Calculated properties

Compound & Symmetry & Functional & Molecular N$_2$ adsorption energy (DFT, r2SCAN) [eV] \\
\hline
monoclinic La$_6$NiCu$_2$Ge$_3$(001) slab & P2$_1$/m & r2SCAN & -3.05 \\